{"formula": "Cu2GeNiO4", "sg": "P2/m, no. 10", "xc": "r2SCAN+U", "stiffness coefficient c11 [GPa]": 257, "stiffness coefficient c12 [GPa]": 82.4, "stiffness coefficient c13 [GPa]": 109, "stiffness coefficient c22 [GPa]": 252, "stiffness coefficient c23 [GPa]": 105, "stiffness coefficient c33 [GPa]": 515}
{"formula": "AuGeY", "sg": "P63mc, no. 186", "xc": "r²SCAN", "stiffness coefficient c11 [GPa]": 188, "stiffness coefficient c12 [GPa]": 93.3, "stiffness coefficient c13 [GPa]": 68.1, "stiffness coefficient c33 [GPa]": 113, "stiffness coefficient c44 [GPa]": 58.8}
{"formula": "AlZn11Zr", "sg": "C2/m, no. 12", "xc": "r²SCAN", "stiffness coefficient c44 [GPa]": 85.0, "stiffness coefficient c55 [GPa]": 71.8, "stiffness coefficient c66 [GPa]": 69.3, "stiffness coefficient c15 [GPa]": 0.8, "stiffness coefficient c25 [GPa]": -1.6, "stiffness coefficient c35 [GPa]": -0.9}
{"formula": "CdNaS3Sb", "sg": "C2/c, no. 15", "xc": "r²SCAN", "stiffness coefficient c44 [GPa]": 12.8, "stiffness coefficient c55 [GPa]": 15.1, "stiffness coefficient c66 [GPa]": 17.1, "stiffness coefficient c15 [GPa]": -0.1, "stiffness coefficient c25 [GPa]": -0.5, "stiffness coefficient c35 [GPa]": 0.6}